DFT results

1. BeZnS2 [P-4m2], +1.5% uniaxial strain along [001]: HSE06+BSE refractive index at 589 nm including excitonic effects 2.578
2. LuTaN2O [Pmc21], using the LaTaN2O cell parameters: PBEsol (remark: without LO-TO splitting) highest-frequency Γ mode without LO–TO splitting 904 1/cm
3. In3Al2As3Sb2 [R3m], (10-10) plane strained biaxially by +3%, remaining dimensions unchanged: r2SCAN strain energy per atom 20.09 meV/atom, average of the two in-plane principal stresses (tension taken as positive) 3.494 GPa
4. WNi2 [Immm]: PBEsol average DOS within approximately ±0.2 eV of the Fermi level 0.604 states/eV per atom, ⟨vF⟩ 4.138 10⁵ m/s, G_VRH 113.7 GPa, Young's modulus E in the Hill approximation 300.2 GPa, Poisson's ratio from the Hill-averaged bulk and shear moduli 0.320, aggregate compressional wave velocity VP 5.567 km s⁻¹
5. SnCdSe2 [P-4m2]: r2SCAN lowest zone-center optical phonon frequency (negative if imaginary) -52.51 1/cm
6. TiCo5 [P-62m]: PET-OMat-S (machine-learned potential) stiffness matrix element C44 67.42 GPa, Poisson's ratio from the Hill-averaged bulk and shear moduli 0.311, aggregate compressional wave velocity VP 5.628 km s⁻¹, polycrystalline shear wave velocity 2.949 km s⁻¹, elastic Debye temperature θD 436.8 K
7. MgCdSn2As4 [I-4]: HSE06 volume 28.0 Å^3/atom
8. ordered PdTe0.75Se1.25 [P3m1]: HSE06 theoretical energy band gap 0.00 eV
9. ZnMg3S3Se [R3m], +0.5% biaxial strain in the (11-20) plane: sX-LDA theoretical Eg (direct) 2.790 eV
10. CaPdRuSi2 [I-4m2]: HSE06 stiffness matrix element C33 198.7 GPa, stiffness matrix element C44 76.59 GPa, Poisson's ratio from the Hill-averaged bulk and shear moduli 0.233, aggregate compressional wave velocity VP 6.326 km s⁻¹, polycrystalline shear wave velocity 3.732 km s⁻¹, elastic Debye temperature θD 480.9 K
11. LaNaOTe [P4/nmm]: BEEF-vdW theoretical Eg (direct) 2.458 eV
12. LiCaZn4Ga2Al2 [C222]: r2SCAN+D3(BJ) formation energy from the elements -0.19 eV/atom
13. Hf2Zr2C [P-3m1]: PBEsol intrinsic resistivity at 300 K 50.7 micro-ohm cm
14. SrPd2In [P63/mmc], +1% axial strain along [11-20] at fixed cross-section: PBEsol lowest zone-center optical phonon frequency (negative if imaginary) 37.25 1/cm
15. Sr3Sc2O5S [P4/mmm], under biaxial strain of +1.5% in the (001) plane: M08-HX theoretical Eg (direct) 6.791 eV
16. ordered Ga0.375Al0.625Sb [R3m]: r2SCAN theoretical energy band gap 0.78 eV